formula & theory & E − E_start [eV] \\
\hline
Si: the Si(001) surface with 2 P and 2 H added, structure e972ed & DFT-r2SCAN & 0.37 \\